First-principles data

Formula; Symmetry; Method; Formation energy [eV per atom]
ordered Ba0.5Sr0.5Hf0.5Zr0.5O3; P21; r²SCAN; -3.61
Li4PdP2S8; P-1; r²SCAN; -0.86